Compound & System & Theory & Remark & Result \\
\hline
Cu(111) (clean surface) & reaction SiMe3Cl → SiMe3* + Cl* (SiMe3Cl = chlorotrimethylsilane), A = 0.88 nm² per cell & rev-vdW-DF2//r2SCAN+rVV10 & not checked against measurements & final-state energy with products adsorbed, relative to reactants at infinite separation -0.56 eV \\
(100) HfF4 & reaction HfH3* + F* → Hf vacancy + HfH3F(g) at a top Hf atom (originally bonded to 6 F), surface area of 1.52 nm² per cell & ωB97M-V//r2SCAN+rVV10 & not checked against measurements & energy change on desorption of the etch product 3.75 eV \\
H-free a-SiO_xC_y with 9 at.% C (cell composition Si42C10O64) & reaction Si-C + HF → Si-F + H-C of one molecule with one Si-C bond, at one 2.05 Å bond picked for a low transition state, with the attacked Si bonded to 2 O and 2 C, and the leaving C to 4 Si at angles of 100°, 101° and 113° to the bond, before the molecule comes & r2SCAN+rVV10 & the glass is a bond-switching model & Bader effective charge of the Si being attacked 2.95 e; leaving C Bader charge -2.66 e \\
amorphous InZnO_x (In/Zn = 1/2) & O atom (bonded to 3 In and 1 Zn; to 2 In and 1 Zn without the defect; 2.65 Å from the defect) at an O vacancy (charge +2; the missing O was bonded to 2 In and 2 Zn; nearest metals In at 2.2 Å, Zn at 2.3 Å, Zn at 2.4 Å, In at 2.6 Å and Zn at 3.4 Å) & HSE06 on r2SCAN geometries & such values missed their lab check; a learned potential made the glass; includes a lasting rearrangement of the glass & NQCC C_Q for ¹⁷O -2.38 MHz \\
the reaction Ta(CH3NCH2)(N(CH3)2)* → Ta(N(CH3)2)* + CH3NCH2* on N-terminated ε-TaN(10-11) & - & optB88-vdW//rev-vdW-DF2 & this method puts whole depositions too far uphill & reaction energy with each species adsorbed separately 0.00 eV \\
isolated platinum adatom on Ru(0001) at full hydrogen coverage of the fcc hollows & - & r2SCAN+rVV10 & a lower site may have been missed; the adatom is metastable, as it's lower once it enters or rearranges the surface & distance to the closest H atom at the energetically most favorable site 1.87 Å; vertical adatom height in the most favourable adsorption site, referenced to the clean surface's outermost atom 1.10 Å; Bader charge in the ground-state adsorption site -0.16 e; adatom spin moment magnitude (Hirshfeld) at the preferred adsorption site 0.00 μ_B \\
amorphous multicomponent oxide with In, Ga and Zn cations in a mole ratio of 2:3:1 & In atom (bonded to 5 O; 3.92 Å from the defect) at an O vacancy holding two H (charge 0; as two H on metals; the missing O was bonded to 2 In, 1 Ga and 1 Zn; nearest metals In at 1.8 Å, Ga at 2.1 Å, Zn at 2.4 Å, In at 2.4 Å and In at 3.4 Å) & r2SCAN & not checked against measurements; a learned potential made the glass; with the core hole its sign may differ & In 1s XPS binding energy shift (initial-state approximation) referenced to the mean of all In sites in the defect-free film 0.29 eV; initial-state contribution to the In 1s binding energy shift, referenced to the same atom with no defect present 0.04 eV \\
gaseous BCl3(OMe2) & name: trichloro(dimethyl ether)boron & CCSD(T)//ωB97X-D3(BJ) & not checked against measurements; not a one-electron transition, so may not be a spectrum's first strong band & VDE of the anionic complex of weakly interacting fragments 5.94 eV \\